First-principles data

1. Au2Mn2O5 [C2/m]: r2SCAN+U (remark: the magnetic order is undecided) largest atom-resolved magnetic moment 2.81 Bohr magnetons, magnetization 0.59 T, magnitude of the spin polarisation P at the Fermi energy 40 %, E(lowest non-FM order) − E(FM) 1 meV per magnetic atom
2. NbOsO4 [P-421m]: DFT-r2SCAN volume per atom 11.2 Å³ per atom
3. Ag4BaO3 [R-3m]: DFT-r2SCAN formation energy -0.67 eV per atom
4. PdMnF4 (0001) surface [R-3]: r2SCAN+U (remark: may be polar) E_surf 0.68 J/m2
5. CuLiO2 [R-3m]: r2SCAN+U modulus of rigidity 82 GPa, modulus of elasticity in tension 204 GPa
6. ZrSe3 [P21/m]: r2SCAN+rVV10 modulus of rigidity 23 GPa, modulus of elasticity in tension 56 GPa
7. GeV2Se5 [P21/m]: r2SCAN+rVV10 density 5.46 g/cm³, formation energy ΔE_cp relative to the most competing phases 59 meV atom⁻¹, cohesion energy 4.11 eV per atom, N(E_F) 0.32 per eV per atom
8. GeBPO5 [Pmmn]: r2SCAN+rVV10 formation energy -1.97 eV per atom
9. MnYTe3 [Cmcm]: r2SCAN+rVV10 volume per atom 27.4 Å³ per atom
10. TiCuO3 [Cc]: a test of r2SCAN+U's magnetic order (no splitting calculated) (remark: not an altermagnet) mean AM spin splitting at the HSE06 level 0.000 eV
11. MnLi3O4 [P-43m]: r2SCAN+U volume per atom 10.3 Å³ per atom
12. Al2Ga3Cu3P2Se6 [I-43m]: r2SCAN+rVV10 B_0 78 GPa